Computed values

compound; space group; case; method; remark; result
Si3As4; #215; S replacing As (S_As), 1 out of 16; DFT (LDA); -; ΔE_sub -0.23 eV
TiPdSi2; Pmn21; (100) surface, 7.8 Å film; WC; -; density of states N(E) averaged over approximately EF ± 0.2 eV 0.557 states/eV per atom
α-ThSi2; -; (1 1 0) facet, 7.2 Å thick layer; DFT-r2SCAN; -; "mean nearest-neighbour (NN) spacing 2.616 Å; slab thickness d between the centres of the outermost atoms 5.955 Å; minimum atomic pair distance r_min 2.354 Å"
InGaZnO4; #160; F replacing O (F_O) (next to 3 In and 1 Zn), 1 out of 16; DFT-PBE; -; ΔE_sub -0.12 eV
ZrCoNiSi2; #119; -; DFT (LDA); -; "density of states N(E) averaged over approximately EF ± 0.2 eV 0.738 states/eV per atom; spin polarisation of the electronic states near the Fermi level 9.50 %; largest on-site spin moment 0.288 Bohr magnetons"
TaSiC2; -; (11-20) film, slab thickness of about 10 Å, surface indexed in the ordered cell; revPBE; -; density of states N(E) averaged over approximately EF ± 0.2 eV 0.238 states/eV per atom
Sn2GeSe6; #164; -; rev-vdW-DF2; doubtful: the average over energy may be far from the value at the Fermi level itself, and can even change the other way; density of states N(E) averaged over approximately EF ± 0.4 eV 0.322 states/eV per atom
Pd6GeSi2; #143; neutral N interstitial (N_i), 27-atom simulation cell, with respect to the elemental phases; DFT-PBE; doubtful; ΔEf 2.27 eV
WMoTe4; #8; -; r2SCAN+rVV10; doubtful; electron effective mass 0.54 m₀
zinc blende SiGe; -; -; DFT-PBE; -; "unit-cell edge length a 5.598 Å; volumetric mass density 3.814 g/cm³; mean nearest-neighbour (NN) spacing 2.424 Å; mean bond length at the Ge site for 4-fold coordination 2.424 Å"
Ba2ZrTiO6; #225; -; PBE+rVV10L+U; doubtful: it includes the strain energy of another functional's geometry; excess enthalpy over a mechanical mixture of Pm-3m BaTiO3 and Pm-3m BaZrO3 -6.933 meV per atom
PtCuAl4; #97; -; revPBE; -; density of states N(E) averaged over approximately EF ± 0.4 eV 0.372 states/eV per atom
Pb5S4Se; #71; -; DFT-r2SCAN; doubtful; hole effective mass (harmonic mean over directions) 0.155 m₀
Ga5AlN6; #8; neutral vacant Ga site (Vac_Ga) (site 4 of 5), 24-atom supercell; DFT-PBE; -; "mean outward relaxation of the nearest neighbours around the defect 0.195 Å; largest displacement of a host atom 0.228 Å"
InAlAsSb; #17; (1 1 0) facet, 8.8 Å thick layer; DFT-PBE; -; E_surf 0.42 J/m2
CaMgCo4S8; #216; -; PET-OMat-S (machine-learned potential); -; E_form -0.66 eV per atom